Computed values

1. Mo1 S3 Te1 W1 (space group No. 156), neutral S_Mo (site 1 of 2), vs. pure elements, 36 atoms/cell: RPBE (remark: doubtful: it includes the strain energy of another functional's geometry) formation energy 6.22 eV
2. C1 Nb1 Ta1 (space group No. 12), neutral v_Nb, biaxially strained by +1.5% in the (11-20) plane, supercell of 24 atoms, pure-element chemical potentials: optB88-vdW (remark: doubtful: it includes the strain energy of another functional's geometry) formation energy 4.66 eV